DFT results

* Tl$_2$W$_3$MoO$_{12}$ (C2/m, #12): r²SCAN+U DOS effective mass m$_d$* of the conduction band 0.60 m_e, effective density of states in the conduction band at 300 K 1.2e+19 cm^-3, energy separation to the next conduction band of the same spin 0.31 eV, absolute energy difference between the majority- and minority-spin conduction band edges 0.31 eV, effective mass of holes 1.5 m_e, valence band DOS mass 1.0 m_e
* CsNa$_2$PuCl$_6$ (R3, #146): r²SCAN+rVV10 volume magnetization μ$_{0M}$ 0.20 T
* Sr$_4$Ga$_2$Si$_5$ (P2/m, #10): r2SCAN Si–Si nearest-neighbor distance 2.38 Å, Ga–Ga nearest-neighbor distance 2.41 Å, Sr–Si nearest-neighbor distance 3.17 Å
* Ba$_3$SrLa$_2$Te$_6$ (C2/m, #12): r²SCAN+rVV10 ρλ along the worst axis 36.8 ×10⁻¹⁶ Ω m²
* CaYCuTe2S (Cmcm): r2SCAN elastic shear modulus 30.3 GPa, Young's modulus 76.2 GPa, Poisson's ratio 0.26, theoretical density 5.26 g/cm3, modulus of hydrostatic compression 52.5 GPa, A^U 0.16
* Y2Rh5Al2Sn (P4/mbm): r2SCAN lightness in the CIE L*a*b* color space 79, a* value -1, color parameter b* 13, C* 13
* Ba2CrHO3 (Immm): HSE06 calculated bandgap 2.48 eV
* Zn$_9$Mn$_3$(PO$_4$)$_8$ (P$\bar{1}$, #2): r²SCAN+U m*$_h$,a 19 m_e, hole mass m$_h$ at 17 degrees from [01$\bar{1}$] 44 m_e
* Li$_2$CaNiF$_6$ (R3, #146): r²SCAN+U m(Ni) 1.76 μ_B
* CaCdBr4 (C2/m): HSE06 calculated bandgap 4.24 eV
* Fe$_6$IrPt (P4/mmm, #123): r2SCAN volume magnetization μ$_{0M}$ 2.15 T, spin polarisation at the Fermi level -55 %
* SrCoZnP (P4/nmm, #129): r²SCAN+rVV10 real part of the relative permittivity at 633 nm -7.5, imaginary part of the dielectric function at 633 nm 9.2
* RhPdCu (P4/nmm, #129): r2SCAN principal component of the electric field gradient at the copper site -0.12 ×10²¹ V/m², copper electric field gradient (EFG) asymmetry parameter 0.00, modulus of the copper nuclear quadrupole coupling e²Qq/h 0.630 MHz, max. NQR freq. (Cu) 0.315 MHz
* Tl$_2$CdZnF$_6$ (P4/mmm, #123): r²SCAN shifted to the HSE06 gap direct absorption edge (α = 1 μm⁻¹) 5.19 eV, calculated absorption onset relative to the band gap 0.10 eV, direct absorption edge (α = 10 μm⁻¹) 5.50 eV, coefficient of direct absorption for 589 nm light 0.00 per μm, ideal solar cell efficiency η (thickness L = 0.5 μm, direct absorption) 0.0 %
* Pt3Cu2Zn4 (C2/m): r2SCAN electronic DOS at the Fermi energy 0.29 per eV per atom
* Ni$_2$FePdO$_6$ (R3, #146): r²SCAN+U m(Fe) 3.92 μ_B, m(Pd) 0.04 μ_B